Calculated properties

Rb₄CaCd₃Cl₁₂ in Im-3m, #229
functional: SevenNet-l3i5+D3(BJ) (machine-learned potential)
Debye temperature from elastic wave velocities: 220.8 K

Cd8SeS3Te4 in P3m1
functional: PBEsol
Debye temperature from elastic wave velocities: 160.2 K

In₃PAs₂ in C2, #5
functional: LDA
Debye temperature from elastic wave velocities: 260.2 K

Al₃GaN₄ in Pm, #6
functional: PBE
Debye temperature from elastic wave velocities: 811.1 K

TiTa₃O₈ in P2/m, #10
functional: PET-OMat-S (machine-learned potential)
Debye temperature from elastic wave velocities: 508.3 K

SnPb₃Se₄ in Pm-3m, #221
functional: PET-OMAD-S (machine-learned potential)
Debye temperature from elastic wave velocities: 182.9 K

FeAs₄ in C2/c, #15
functional: PBEsol
Debye temperature from elastic wave velocities: 428.0 K

Te₅Se in C2, #5
functional: MACE-MPA-0+D3(BJ) (machine-learned potential)
remark: doubtful
Debye temperature from elastic wave velocities: 137.1 K

MgCdCaO₃ in C2/m, #12
functional: PBEsol
Debye temperature from elastic wave velocities: 381.6 K

Pb4Sn4S4Te3Se in R3m
functional: PET-OMat-S (machine-learned potential)
Debye temperature from elastic wave velocities: 173.9 K

Ga₂Al₂SiO₈ in C2/m, #12
functional: PBEsol
Debye temperature from elastic wave velocities: 696.5 K

ScInN₂ in P4/mmm, #123
functional: MS2
Debye temperature from elastic wave velocities: 631.2 K